Q: What does DFT-PBEsol give for tetragonal Ca2Ir3As4 in P4mm (ε_[001] = -1.5%, uniaxial)?
A: The cell volume per atom is 18.5 Å3/atom.